WPt2Ni(100) (I4/mmm, No. 139), 3.8 Å thick film
functional: PBEsol+DMFT
largest lasting moment of a d shell in the paramagnet: 0.230 μB
largest instantaneous moment of a d shell: 1.054 μB
mass enhancement of the quasiparticles: 1.271

CrIr5 (P-62m), (10-10) surface, 4.1 Å film
functional: PBEsol+DMFT
largest lasting moment of a d shell in the paramagnet: 2.260 μB
largest instantaneous moment of a d shell: 2.912 μB

H2MnPCO6 (C2/m)
functional: PBEsol+DMFT
largest lasting moment of a d shell in the paramagnet: 4.875 μB
largest instantaneous moment of a d shell: 4.887 μB

RhPd3(100) (I4/mmm, No. 139), 3.9 Å thick film
functional: PBEsol+DMFT
largest lasting moment of a d shell in the paramagnet: 0.606 μB
largest instantaneous moment of a d shell: 1.361 μB
mass enhancement of the quasiparticles: 1.487

Y2Ni4AuAs3 (P-4m2)
functional: PBEsol+DMFT
largest lasting moment of a d shell in the paramagnet: 0.067 μB
largest instantaneous moment of a d shell: 0.991 μB

CaCrF5 (C2/m)
functional: PBEsol+DMFT
largest lasting moment of a d shell in the paramagnet: 2.930 μB
largest instantaneous moment of a d shell: 3.011 μB

NiBiTe (P3m1, No. 156)
functional: PBEsol+DMFT
largest lasting moment of a d shell in the paramagnet: 0.046 μB
largest instantaneous moment of a d shell: 0.973 μB

VSnS2Se2 (P-3m1, No. 164), point defect Sb_Sn, 1 out of 4
functional: PBEsol+DMFT
largest lasting moment of a d shell in the paramagnet: 0.926 μB
largest instantaneous moment of a d shell: 1.991 μB

monoclinic As2Te3, point defect Nb_As (3-fold site), 1 out of 12
functional: PBEsol+DMFT
largest lasting moment of a d shell in the paramagnet: 0.660 μB
largest instantaneous moment of a d shell: 1.841 μB

HfZr3MoC5 (R3m), B substituting for C (site 3 of 5), 1 in 15
functional: PBEsol+DMFT
largest lasting moment of a d shell in the paramagnet: 0.126 μB
largest instantaneous moment of a d shell: 1.751 μB

W3Ni2N (P4_132, No. 213), point defect C_N, 1 out of 4
functional: PBEsol+DMFT
largest lasting moment of a d shell in the paramagnet: 0.088 μB
largest instantaneous moment of a d shell: 1.063 μB

MgCo6GaC2 (Fm-3m), neutral Co-on-Mg antisite, 40-atom cell
functional: PBEsol+DMFT
largest lasting moment of a d shell in the paramagnet: 1.737 μB
largest instantaneous moment of a d shell: 1.963 μB